- BiSbSe$_{3}$ (#160): HSEsol calculated E$_{gap}$ 0.34 eV